| crystal | functional | Al–H distance in the transition state, breaking bond [Å] | ν‡ (magnitude of the imaginary frequency, fixed slab) [cm-1] | net Bader charge on the adsorbate in the activated complex [e] | zero-point energy correction to the forward activation energy [eV] |
|---|---|---|---|---|---|
| the reaction AlH(EtCp)* → Al(EtCp)* + H* on Al-terminated Ni2Al3(10-11) | rev-vdW-DF2 | 2.70 | 36 | -0.77 | -0.03 |